formula	space group	case	functional	remark	result
monoclinic magnesium aluminum nitride (Mg3Al2N4)	C2/c, #15	-1.5% (010) biaxial strain	GLLB-SC	-	calculated energy band gap 5.06 eV
rhombohedral AsSbSe2Te	R3m, #160	-	optB88-vdW	-	enthalpy of formation -0.10 eV/atom
KCdSb	P63mc	-	DFT-LDA	without LO-TO splitting	maximum zone-center phonon frequency (no LO-TO splitting) 166 cm-1
monoclinic Pt2Ni2SiGe3	Pm, #6	-	DFT (PBEsol)	-	atomic volume 14.5 A^3/atom